First-principles data

an interstitial O atom close to the interface between SiO₂ and 4H-SiC(11-20) (in a-SiO₂, 3.5 Å from interface 1, nearest neighbours 1 O + 1 Si (q = +1) and 2 Si (q = -2)) was studied in HISS (remark: one site in one model; shallow levels aren't counted; its depth differs with its charge), where its most stable defect charge state at the valence-band edge of 4H-SiC equals 0.00 e and its q(E_F = E_C), 4H-SiC equals -2 e.